Computed values

* 4H-silicon carbide, Nb(Si) defect, 1×10²⁰ defects per cm³ on Si k sites of the 4H polytype, -1 charge state, 2 unpaired electrons each, excluding scattering by free carriers, orientationally averaged: HSE06 (partly with r2SCAN force constants) + T-matrix and Boltzmann transport (remark: the same calculation in r2SCAN missed its lab check on dopants that give free carriers; the defect's scattering is probably a little low; leaves out scattering by the defect's spin or reorientation; rough, as its electronic state depends on the k-points) lattice thermal conductivity κL at 300 K for a boundary mean free path of 20 nm 25.5 W/(m·K), lattice thermal conductivity κL at 300 K for a boundary mean free path of 100 nm 52.9 W/(m·K), lattice thermal conductivity κL at 300 K for a boundary mean free path of 1000 nm 84.7 W/(m·K)
* ZnInGaO4 in R3m, Fe on In's site, ordered model, neutral, 5 unpaired electrons, 1e20 defects/cm³: r2SCAN + T-matrix and Boltzmann transport (remark: this method missed its lab check; leaves out scattering by the defect's spin or reorientation; the real, disordered material conducts heat much less well) c-axis lattice thermal conductivity κL at 300 K 16.6 W/(m·K)